Calculated properties

formula & symmetry & theory & remark & energy of formation [eV per atom] \\
\hline
Te5Tl2 & C2/m & HSE & doubtful: it includes the strain energy of another functional's geometry & -0.12 \\
Ni3P2 & P-4m2 & HSE & - & -0.41 \\
CoMoTaTi & Imm2 & PET-OMat-S (machine-learned potential) & - & -0.09 \\
NbSeS & Pm & r²SCAN+D3(BJ) & - & -1.12 \\